{"compound": "a-Al₂O₃ (7.2 OH/nm²)", "system": "MoCl5 adsorbed on a full inhibitor layer of (dimethylamino)dimethyl(octyl)silane (bound by SiMe2(nOct)(NMe2) + H* → SiC10H23* + C2H7N; 2.7 per nm²), less one molecule per cell,, 1.11 nm² of surface per supercell", "method": "transition-state theory on optB88-vdW//r²SCAN+rVV10", "remark": "not checked against measurements; energies may be too low, as the slab itself rearranged; it binds more strongly between the inhibitors; one patch of a glass that a learned potential made; rates may be too high at low temperature; the slab has a lower form; with estimated vibrations", "activation energy for molecular desorption from the Arrhenius equation at 400 °C [eV]": 0.85, "log10(k_des/s⁻¹) for molecular desorption at 250 °C": 8.4, "log10(k_des/s⁻¹) for molecular desorption at 400 °C": 10.2, "log10(k_des/s⁻¹) for molecular desorption at 550 °C": 11.4}
{"compound": "SiOCH model surface of methylated a-SiO₂ (2.8 Si-CH₃/nm², 1.4 OH/nm²)", "system": "tris(acetylacetonato)ruthenium adsorbed on a full inhibitor layer of bis(dimethylamino)dimethylsilane (bound by SiMe2(NMe2)2 + H* → SiC4H12N* + C2H7N; 0.7 per nm²), 1.45 nm² of surface per supercell", "method": "transition-state theory on HSE06-D3(BJ)//r²SCAN+rVV10", "remark": "not checked against measurements; crowded by its periodic images; one patch of a glass that a learned potential made; the slab may have a lower form; with estimated vibrations", "activation energy for molecular desorption from the Arrhenius equation at 250 °C [eV]": 1.05, "log10(k_des/s⁻¹) for molecular desorption at 150 °C": 6.7, "log10(k_des/s⁻¹) for molecular desorption at 250 °C": 9.1, "log10(k_des/s⁻¹) for molecular desorption at 350 °C": 10.7}
{"compound": "pristine TiN(100)", "system": "WCl5 adsorbed on a full inhibitor layer of acetylacetone (enol) (bound by Hacac → C5H7O2* + ½ H2; 3.4 per nm²), 1.78 nm² of surface per supercell", "method": "transition-state theory on optB88-vdW//r²SCAN+rVV10", "remark": "not checked against measurements; each molecule is taken to wait as the bound ion; the adsorbed precursor is ionized, so this holds only at about one per cell; with estimated vibrations", "activation energy for molecular desorption from the Arrhenius equation at 400 °C [eV]": 1.50, "log10(k_des/s⁻¹) for molecular desorption at 250 °C": 2.5, "log10(k_des/s⁻¹) for molecular desorption at 400 °C": 5.8, "log10(k_des/s⁻¹) for molecular desorption at 550 °C": 7.8}
{"compound": "clean (110) facet of Mo", "system": "bis(ethylcyclopentadienyl)ruthenium adsorbed on a full inhibitor layer of acetic acid (bound by AcOH → C2H3O* + O* + ½ H2; 3.9 per nm²), less one molecule per cell,, 1.54 nm² of surface per supercell", "method": "transition-state theory on rev-vdW-DF2//r²SCAN+rVV10", "remark": "not checked against measurements; with estimated vibrations", "activation energy for molecular desorption from the Arrhenius equation at 250 °C [eV]": 0.93, "log10(k_des/s⁻¹) for molecular desorption at 150 °C": 7.1, "log10(k_des/s⁻¹) for molecular desorption at 250 °C": 9.3, "log10(k_des/s⁻¹) for molecular desorption at 350 °C": 10.7}
{"compound": "clean (111) facet of Cu", "system": "bis(cyclopentadienyl)ruthenium adsorbed on a full inhibitor layer of pyridine (bound by pyridine → C5H4N* + ½ H2; 4.7 per nm²), 1.48 nm² of surface per supercell", "method": "transition-state theory on optB88-vdW//r²SCAN+rVV10", "remark": "not checked against measurements; with estimated vibrations", "activation energy for molecular desorption from the Arrhenius equation at 250 °C [eV]": 0.60, "log10(k_des/s⁻¹) for molecular desorption at 150 °C": 9.1, "log10(k_des/s⁻¹) for molecular desorption at 250 °C": 10.5, "log10(k_des/s⁻¹) for molecular desorption at 350 °C": 11.4}
{"compound": "clean (110) facet of W", "system": "(cyclopentadienyl)tris(dimethylamido)hafnium adsorbed on a full inhibitor layer of 3-hexyne (bound by hexyne → C6H9* + ½ H2; 3.4 per nm²), less one molecule per cell,, 1.48 nm² of surface per supercell", "method": "transition-state theory on r²SCAN+rVV10", "remark": "not checked against measurements; with estimated vibrations", "activation energy for molecular desorption from the Arrhenius equation at 250 °C [eV]": 1.50, "log10 of the pre-exponential factor for molecular desorption in s⁻¹ at 250 °C": 24.0, "log10(k_des/s⁻¹) for molecular desorption at 150 °C": 6.2, "log10(k_des/s⁻¹) for molecular desorption at 250 °C": 9.6, "log10(k_des/s⁻¹) for molecular desorption at 350 °C": 11.9}
{"compound": "a-Si₃N₄ surface bearing 4.3 NH₂ groups and 4.3 NH groups per nm²", "system": "bis(ethylcyclopentadienyl)ruthenium adsorbed on a full inhibitor layer of HCOOH (bound by HCOOH + NH2* → CHO2* + NH3; 4.3 per nm²), less one molecule per cell,, 1.16 nm² of surface per supercell", "method": "transition-state theory on r²SCAN+rVV10", "remark": "not checked against measurements; crowded by its periodic images; one patch of a glass that a learned potential made; the slab has a lower form; with estimated vibrations", "activation energy for molecular desorption from the Arrhenius equation at 250 °C [eV]": 0.93, "log10 of the pre-exponential factor for molecular desorption in s⁻¹ at 250 °C": 18.2, "log10(k_des/s⁻¹) for molecular desorption at 150 °C": 7.1, "log10(k_des/s⁻¹) for molecular desorption at 250 °C": 9.3, "log10(k_des/s⁻¹) for molecular desorption at 350 °C": 10.7}
{"compound": "clean (0001) facet of Ru", "system": "bis(ethylcyclopentadienyl)ruthenium adsorbed on a full inhibitor layer of butylphosphonic acid (bound by BuPO3H2 → PC4H10O3* + ½ H2; 5.7 per nm²), 1.57 nm² of surface per supercell", "method": "transition-state theory on r²SCAN+rVV10", "remark": "not checked against measurements; the reference layer relaxed to a lower form; with estimated vibrations", "activation energy for molecular desorption from the Arrhenius equation at 250 °C [eV]": 0.67, "log10 of the pre-exponential factor for molecular desorption in s⁻¹ at 250 °C": 18.2, "log10(k_des/s⁻¹) for molecular desorption at 150 °C": 10.3, "log10(k_des/s⁻¹) for molecular desorption at 250 °C": 11.8, "log10(k_des/s⁻¹) for molecular desorption at 350 °C": 12.8}
{"compound": "amorphous HfO2 with 6.7 OH per nm²", "system": "HfCl4 adsorbed on a full inhibitor layer of ethanethiol (bound by EtSH + OH* → C2H5S* + H2O; 3.3 per nm²), 1.19 nm² cell", "method": "transition-state theory on r²SCAN+rVV10", "remark": "not checked against measurements; one patch of a glass that a learned potential made; with estimated vibrations", "activation energy for molecular desorption from the Arrhenius equation at 250 °C [eV]": 1.41, "log10 of the pre-exponential factor for molecular desorption in s⁻¹ at 250 °C": 18.2, "log10(k_des/s⁻¹) for molecular desorption at 150 °C": 1.4, "log10(k_des/s⁻¹) for molecular desorption at 250 °C": 4.6, "log10(k_des/s⁻¹) for molecular desorption at 350 °C": 6.8}
{"compound": "hydroxylated m-ZrO₂(1̄11) with 4.5 × 10¹⁴ bridging OH/cm²", "system": "tricarbonyl(trimethylenemethane)ruthenium adsorbed on a full inhibitor layer of acetylacetone (enol) (bound by Hacac + OH* → C5H7O2* + H2O; 3.0 per nm²), less one molecule per cell,, 1.33 nm² of surface per supercell", "method": "transition-state theory on r²SCAN+rVV10", "remark": "not checked against measurements; the reference layer relaxed to a lower form; with estimated vibrations", "activation energy for molecular desorption from the Arrhenius equation at 250 °C [eV]": 0.49, "log10 of the pre-exponential factor for molecular desorption in s⁻¹ at 250 °C": 17.6, "log10(k_des/s⁻¹) for molecular desorption at 150 °C": 11.7, "log10(k_des/s⁻¹) for molecular desorption at 250 °C": 12.8}